| Formula | Case | Functional | Remark | Bonded F–Xe distance [Å] | z coordinate relative to the highest non-hydrogen atom of the slab without adsorbate [Å] |
|---|---|---|---|---|---|
| clean m-HfO2(001) | F atom (bonded to Xe) of intact adsorbed XeF2, 0.95 nm⁻² coverage | r2SCAN+rVV10 | the surface is metastable, as it has a lower form; at best metastable, as a reacted form is lower | 1.97 | 3.8 |